Calculated properties

hexagonal wurtzite Al<sub>0.86</sub>B<sub>0.14</sub>N(0001) slab between the V-terminated (111) surfaces of two VN electrodes shorted together, 8 cation planes across the film, ordered cation sublattice with zigzag chains of the minority species, film's in-plane lattice imposed on NaCl-type VN, no domain walls
functional: PBEsol with a finer k-mesh on r²SCAN+rVV10 geometries
remark: the same calculation in r2SCAN+rVV10 missed its lab check; an interface reacted; sensitive to spin; includes any change in the interface's bonding
change in electron barrier height on polarisation reversal (pointing away from the electrode minus towards it): -0.21 eV

hydrolytic cleavage of the germanium–oxygen bond of the GeO<sub>2</sub> model compound Ge(OH)<sub>3</sub>-OGe(OH)<sub>3</sub> by H<sub>3</sub>O⁺ in aqueous acid, +1 explicit H2O, [etchant] = 1 M, associative route
functional: LC-ωPBE-D3(BJ)/SMD//B3LYP-D4
remark: this method missed its lab check; with so few waters the separated reactants lie too high, so the etchant seems too reactive
Gibbs free energy of the product complex relative to the separated reactants at 25 °C: 28.0 kJ mol⁻¹

gas-phase dissociative electron attachment e⁻ + C2F5CH=CH2 → CH2CHCF2⁻ + CF3, parent molecule: 3,3,4,4,4-pentafluoro-1-butene
functional: CCSD(T)//ωB97X-D3(BJ)
remark: not checked against measurements
thermochemical onset at 0 K: 2.98 eV

Ga-substituted ZnSe (F-43m, 3.12% Ga occupancy on the Zn site, 6.9×10²⁰ cm⁻³), regularly spaced neutral dopants, constrained to the pristine r2SCAN cell, no SO coupling
functional: LAK on r²SCAN geometries
remark: not checked against measurements; its carriers are neither clearly free nor bound
mean energy of the minority-spin Ga s level in the conduction band (above the valence band edge): 2.99 eV
bottom of the minority-spin Ga s level in the conduction band (above the valence band edge): 2.88 eV
top of the minority-spin Ga s level in the conduction band (above the valence band edge): 3.05 eV
filling of the minority-spin Ga s level in the conduction band: 0.0 %
share on Ga of the minority-spin Ga s level in the conduction band: 36 %

splitting of surface-bound N<sub>2</sub>H<sub>4</sub> into 2 surface-bound NH<sub>2</sub> fragments on the (111) face of rhodium already carrying 9.9 CO per square nanometer, periodic surface cell of 1.01 square nanometres
functional: RPBE//rev-vdW-DF2
barrier height from the adsorbed reactant to the transition state: 1.20 eV
reverse reaction barrier with respect to separately adsorbed products: 1.40 eV
transition-state destabilisation relative to the clean surface, both energies referenced to the gas (positive = less stable): 1.03 eV

F-precovered Ru(0001) (11.8 F per nm²) with adsorbed NH<sub>2</sub>, periodic surface cell of 1.02 square nanometres
functional: r²SCAN+rVV10//rev-vdW-DF2
remark: the same calculation in rev-vdW-DF2 missed its lab check on clean surfaces
E<sub>f</sub> (vs. NH<sub>3</sub>(g), H<sub>2</sub>(g)): -0.59 eV
adsorption energy relative to that on the clean surface (positive = destabilized): 0.22 eV

reaction Si<sub>3</sub>H<sub>8</sub>* → SiH<sub>3</sub>SiH<sub>2</sub>SiH<sub>2</sub>* + H* on Co/Si-terminated CoSi(100) precovered with 1.9 (EtCp) per nm², periodic surface cell of 1.56 square nanometres
functional: RPBE//rev-vdW-DF2
remark: the barrier may be too low, as DFT didn't follow the whole path
reverse reaction barrier with respect to separately adsorbed products: 0.63 eV
transition-state energy referenced to the vapor-phase reactant: -1.14 eV

solid Ni(tmeda)(acac)2, molecular crystal, space group Pc, 2 formula units per primitive cell
functional: r²SCAN+rVV10//rev-vdW-DF2
remark: the same calculation in rev-vdW-DF2 missed its lab check on differences between like compounds
latent heat of sublimation at 298 K: 123.3 kJ mol⁻¹

L10 TiAl(101) / 2.9 O atoms per nm² / L10 TiAl(101) junction, bottom-up layer sequence, 0° between close-packed rows, leads aligned with one another
functional: r²SCAN
remark: this method missed its lab check; an idealized interface
minimum work of separation: 2.96 J/m2

α-cristobalite SiO<sub>2</sub>(101) with single silanols (one OH per surface Si) at 4.9 per nm², reaction O-Mn(C5H5)* + H2 → O-MnH* + CpH (co-reactant's ligand exchange; following O-H* + MnCp2 → O-Mn(C5H5)* + CpH; the grafted Mn is bonded to one O and one OH of the surface), 1.63 nm² simulation cell
functional: HSE06-D3(BJ)//r²SCAN+rVV10
remark: not checked against measurements; the reference surface isn't in its lowest form; the reference surface relaxed to a lower form
pre-reaction adsorption energy, negative when bound: -0.08 eV

the reaction MoO2(acac)2* + H* → MoO2(acac)* + Hacac* on Mo(110) precovered with 4.6 H per nm², 1.75 nm² cell, Hacac: acetylacetone (enol), acac: acetylacetonate
functional: r²SCAN+rVV10//rev-vdW-DF2
remark: the same calculation in rev-vdW-DF2 missed its lab check on clean surfaces' barriers; an adsorbed state may be short-lived; the barrier may be too high, as the path starts above the reactants' lowest state; the barrier may be too low, as DFT didn't follow the whole path; a lower path may have been missed; only an estimate, as no saddle converged
activation barrier with respect to the separately adsorbed reactants: 2.27 eV

Si(100)-(2×1), with one H on each dimer atom, etch step (*Si)2(*SiH)SiH + CF3(g) → (*Si)2(*SiH)Si• + CHF3(g) (CF3• taking H), 1.18 nm² cell
functional: HSE06-D3(BJ)//r²SCAN+rVV10
remark: not checked against measurements
initial-state adsorption energy E<sub>ad</sub> (negative for binding): -0.14 eV
net energy change from isolated reactants to isolated products: -1.25 eV
energy of the adsorbed products relative to the separated reactants: -1.41 eV
desorption energy of the gas-phase product: 0.17 eV

wurtzite AlN in P6<sub>3</sub>mc, #186, complex of a vacant aluminum site and a carbon atom occupying a nitrogen lattice site, net spin moment: 0 μB for charge 0, 1 μB for charge -1, metastable defect configuration for charge 0
functional: HSE06
remark: one charge is never the lowest (negative U); the same atoms are lower as another defect; a lower electronic state was found
ΔQ in the one-dimensional configuration coordinate diagram (0/-1): 0.98 amu^½ Å
largest shift in atomic position between the relaxed 0 and -1 charge states: 0.08 Å

a-InGaO (In:Ga = 1:2), O atom (neighbours Ga at 1.84 Å (which has 4 O), Ga at 1.88 Å (4 O), Ga at 2.00 Å (6 O)), no defects, quench #8
functional: HSE06 ΔSCF on r²SCAN geometries
remark: not checked against measurements; a learned potential made the glass
O 1s binding energy relative to the average for oxygen in the defect-free film: 0.36 eV

monoclinic HfO<sub>2</sub>, complex of a niobium atom occupying a hafnium lattice site and a carbon atom occupying an oxygen lattice site, charge -2, spin 1/2, on the O site with 4 Hf at a mean 2.20 Å, about C1 symmetry, nucleus: C with 1 Nb at 1.99 Å and 3 Hf at 2.15 to 2.20 Å, part of the defect, 1.99 Å from the atom with the most spin
functional: DD-PBE0 on HSE06 geometries
A<sub>iso</sub>(¹³C): -12.7 MHz
b(¹³C) (where A∥ = a + 2b): -2.96 MHz
site spin magnetisation (Voronoi-cell integration): 0.002 electrons

lone Nb adatom at a square-microfaceted A step on Ir(111)
functional: transition-state theory on r²SCAN+rVV10
remark: this method missed its lab check on barriers
step-down hop rate per path at 25 °C: 9.9e-07 s⁻¹
step-down hop rate per path at 100 °C: 0.0051 s⁻¹
step-down hop rate per path at 250 °C: 86 s⁻¹
step-down hop rate per path at 400 °C: 19000 s⁻¹